Calculated properties

We ran DFT-PBE on ordered Sc0.5Ga0.25Al0.25N (Pm, no. 6) and found that its mean electron mass is 0.53 electron masses.
We ran optB88-vdW on Cs4SnPb3I12 (Im-3m) and found that its mean electron mass is 0.17 electron masses.
We ran optB88-vdW on PtS8SnZr2 (C2/m, no. 12) and found that its mean electron mass is 0.59 electron masses.
We ran DFT-PBE on AlHf2O6Rb (P4/mmm, no. 123) and found that its mean electron mass is 0.48 electron masses.
When AlInO3 (C2/m, no. 12) is calculated with DFT-PBEsol, the mean electron mass is 0.25 electron masses.
We ran DFT-r2SCAN on LuScSi2O7 (C2) and found that its mean electron mass is 2.10 electron masses.
When ordered Zn0.5Cd0.5CO3 (R-3, no. 148) is calculated with DFT-PBEsol, the mean electron mass is 0.71 electron masses.
We ran DFT-PBEsol on InAl2PAs2 (Cm) and found that its mean electron mass is 0.33 electron masses.